Computed values

crystal  symmetry  functional  remark  result
L21 Co2FeAl (111) on orthorhombic BeSiN2 (010)  -  r2SCAN+rVV10 with HSE06 band edges  this method failed a lab check: a barrier's change between two metals on one substrate  φ_Bn 3.55 eV; φ_Bp 2.95 eV
Cd2NSc6  Fm-3m  r²SCAN  the magnetic order is undecided  largest local moment 0.06 μB; J_s 0.04 T; absolute DOS spin polarization at E_F 46 %; lowest energy among non-FM spin configurations, referenced to FM 1 meV per magnetic atom
BeGe2Hf3Ti3  P-62m  r²SCAN  -  net magnetic moment μ 0.0 μB/atom
hexagonal Ti (10-11) on top of cubic RbI (100)  -  r2SCAN+rVV10  this method failed a lab check: work of separation  ideal work of separation 0.653 J/m²
Cd5OS4  P-4m2  HSE  -  theoretical minimum direct band gap 1.16 eV; theoretical band-gap energy (incl. SOC) 1.14 eV
Y5C2Te3  P63/mmc  r2SCAN+rVV10  -  first-step mass gain due to Mg uptake 5.7 %
Ir (001)/Sr-ended orthorhombic perovskite-structured SrZrO3 (101) interface  -  r2SCAN+rVV10 with HSE06 band edges  -  φ_Bn 1.96 eV
Hf3LiRe2  P4/nmm  r²SCAN  -  modulus of rigidity 64 GPa; elastic modulus 170 GPa